Calculated properties

Within DFT-PBE, Sn2GePb (Pm) is found to have a density of states within about 0.4 eV of the Fermi level of 0.206 states/eV per atom.
intermetallic RbNi4In6 (P-6m2, no. 187) (using the RbAu4In6 cell parameters) was studied in DFT-PBEsol, where its density of states within about 0.4 eV of the Fermi level equals 0.704 states/eV per atom.
Within rev-vdW-DF2, Ga3Al3N5P (P3m1) is found to have a density of states within about 0.4 eV of the Fermi level of 0.056 states/eV per atom.
Si7Ge3Sn4 (R3m, no. 160) (1.5 GPa) was studied in LAK (remark: doubtful), where its density of states within about 0.4 eV of the Fermi level equals 0.079 states/eV per atom.
Zr7NbN8 (zirconium niobium nitride) (C2/m, no. 12) (using the Ti7NbN8 cell parameters) was studied in rSCAN, where its density of states within about 0.4 eV of the Fermi level equals 0.271 states/eV per atom.
NbW2MoS8 (niobium tungsten molybdenum sulfide) (P3m1, no. 156) (1 GPa) was studied in GFN1-xTB (tight binding), where its density of states within about 0.4 eV of the Fermi level equals 0.257 states/eV per atom.
Within LAK, HfNb3O8 (hafnium niobium oxide) (Cmmm, no. 65) is found to have a density of states within about 0.4 eV of the Fermi level of 0.531 states/eV per atom.
Within rVV10, PtSSe (Cm, no. 8) is found to have a density of states within about 0.4 eV of the Fermi level of 0.170 states/eV per atom, a shear modulus (Hill average) of 32.98 GPa and a Young's modulus (Hill average) of 81.81 GPa.
Within PBEsol+D3(BJ), B2NP (P3m1, no. 156) is found to have a density of states within about 0.4 eV of the Fermi level of 0.237 states/eV per atom.
ordered ScTaAl1.5Ga0.5Si2 (C2, no. 5) (under biaxial strain of -2% in the (001) plane) was studied in DFT-PBE, where its density of states within about 0.4 eV of the Fermi level equals 0.649 states/eV per atom, its energy relative to the unstrained cell equals 11.09 meV/atom and its mean in-plane stress, positive in tension equals -5.522 GPa.
TaNbC (tantalum niobium carbide) (P3m1, no. 156) (uniaxially strained by +2.4% along [1-100], zero transverse strain) was studied in DFT-PBE, where its density of states within about 0.4 eV of the Fermi level equals 0.388 states/eV per atom, its energy relative to the unstrained cell equals 10.41 meV/atom and its uniaxial stress, positive in tension equals 9.711 GPa.
Within DFT-PBE, HfNb5N6 (hafnium niobium nitride) (C2/m, no. 12) (-1.5% uniaxial strain parallel to [100]) is found to have a density of states within about 0.4 eV of the Fermi level of 0.372 states/eV per atom, an energy relative to the unstrained cell of 2.720 meV/atom and a uniaxial stress, positive in tension of -4.955 GPa.